DFT results

amorphous Si3N4, surface groups: 4.3 NH2/nm² + 4.3 NH/nm², reaction N-H* + Hf(MeCp)2Me2 → N-Hf(MeCp)Me2* + MeCpH (Hf(MeCp)2Me2 = dimethylbis(methylcyclopentadienyl)hafnium), 2.33 nm² supercell by r2SCAN+rVV10 (remark: its edge-sharing tetrahedra may be unusually reactive; one patch of a glass that a learned potential made; the slab has a lower form) -> interatomic distance across the newly formed Hf–N bond in the relaxed product 2.05 Å